Calculated properties

Within PBEsol0, a Sb dopant on a Bi site (Sb$_{Bi}$) in BiGeLiTe$_{3}$ (P3m1) (1/4 substitution) is found to have a calculated max. energy gap near E$_{F}$ of 1.719 eV and a calculated HOMO-LUMO gap of 1.719 eV. Within GGA-PBEsol, a Bi dopant on a Nb site (Bi$_{Nb}$) in β-W-type InNb$_{3}$ (1/24 substitution) is found to have a unit-cell parameter a of 5.290 Å, a doped-site bond distance d$_{avg}$, averaged over the 14 nearest neighbours of 3.160 Å and a change in cell volume per atom of 1.698 %. GeIr$_{2}$LaSi(100) surface (I4mm) (8.3 Å thick film) was studied in HISS (remark: doubtful: it includes the strain energy of another functional's geometry), where its specific surface energy equals 1.8 J m⁻². Within GGA-PBEsol, CSc$_{5}$(11-20) surface (R-3m) (6.5 Å thick film) is found to have a specific surface energy of 1.5 J m⁻². Within PET-MAD-S 1.6 (machine-learned potential), Cs$_{4}$Li$_{4}$SSe$_{3}$ (Cm) is found to have a highest zone-center phonon frequency of the computed cell of 634.2 cm⁻¹. Within MACE-MPA-0 (machine-learned potential), Ba$_{2}$HfOS$_{3}$(010) surface (Immm) (7.5 Å thick film) is found to have a specific surface energy of 0.6 J m⁻². Mg4GaSn5 (P4/mmm) was studied in GGA-PBEsol, where its average volume per atom equals 23 Å³ per atom. iridium monoboride(11-20) surface (P-6m2) (10.6 Å thick film) was studied in HSE (remark: doubtful: it includes the strain energy of another functional's geometry), where its specific surface energy equals 2.4 J m⁻².